At the DFT-HSE06 level, a Sn atom occupying a Zr lattice site in Hf₄ZrC₄N in R3m (on 1 of 4 sublattice sites) shows a substitutional energy of 5.99 eV.

According to DFT-r2SCAN, a Ga atom occupying an Al lattice site (next to 1 As and 3 Sb) in Al₄PAsSb₂ in P3m1 (on 1 of 36 sublattice sites) has a substitutional energy of 0.14 eV.

At the rSCAN level, a Br atom occupying a Cl lattice site in a sheet of scandium oxychloride (ScOCl) (on 1 of 8 sublattice sites) (remark: doubtful: it includes the strain energy of another functional's geometry) shows a substitutional energy of 0.45 eV.

According to DFT-PBEsol, a W atom occupying a Pt lattice site (site 3 of 3) in platinum(II) sulfide (PtS) in P4₂/m (on 1 of 16 sublattice sites) has a substitutional energy of 2.63 eV.

At the AM05 level, Hg substituting for Al (6-fold site) in Ba3Mg2Al7 in R-3m (1 in 28) (remark: doubtful: it includes the strain energy of another functional's geometry) shows a substitutional energy of -0.44 eV.

According to DFT-PBEsol, an Ag atom occupying a Zn lattice site in Ni₆Zn₂C in Fm3̄m (on 1 of 8 sublattice sites) has a substitutional energy of 1.57 eV.

According to DFT-r2SCAN, a Ge atom occupying a P lattice site (site 3 of 4) in In₅AlP₄As₂ in Pm (on 1 of 16 sublattice sites) (remark: doubtful) has a substitutional energy of 1.67 eV.

According to r²SCAN+SOC, a Zr atom occupying an Y lattice site in Y₂Pt₃Cu in P6₃/mmc (on 1 of 12 sublattice sites) (remark: doubtful: it includes the strain energy of another functional's geometry) has a substitutional energy of 0.87 eV.

According to DFT-r2SCAN, a Si atom occupying a Sn lattice site in BaSrHgSn in F4̄3m (on 1 of 8 sublattice sites) has a substitutional energy of 1.03 eV.

According to DFT-PBEsol, a C atom occupying a N lattice site (next to 6 Ti) in HfTi₂N₃ in P4/nmm (on 1 of 24 sublattice sites) has a substitutional energy of 1.64 eV.

According to MACE-MPA-0 (machine-learned potential), Zn substituting for Cu in Co7Cu in Fm-3m (1 in 4) has a substitutional energy of -0.18 eV.

According to r²SCAN+rVV10, a Sn atom occupying a Fe lattice site (site 2 of 2) in angelellite (Fe₄As₂O₁₁) (on 1 of 8 sublattice sites) (remark: not the ground state; doubtful: it includes the strain energy of another functional's geometry) has a substitutional energy of -0.44 eV.

At the r²SCAN+rVV10 level, an Au atom occupying a Pd lattice site in SrPdIn₄ in P2₁/m (on 1 of 4 sublattice sites) (remark: doubtful) shows a substitutional energy of 0.40 eV.

According to DFT-HSE06, a C atom occupying a N lattice site in eta-Ti₃N₂ (on 1 of 14 sublattice sites) (remark: doubtful: it includes the strain energy of another functional's geometry) has a substitutional energy of 1.56 eV.

According to DFT-PBEsol, an Au atom occupying a Hg lattice site (next to 2 Se and 2 Te) in Hg₃SeTe₂ in Imm2 (on 1 of 15 sublattice sites) has a substitutional energy of 0.73 eV.

According to optB88-vdW, a Zn atom occupying a Ni lattice site in Cr₃Ni in Pm3̄n (on 1 of 8 sublattice sites) (remark: doubtful: it includes the strain energy of another functional's geometry) has a substitutional energy of 0.48 eV.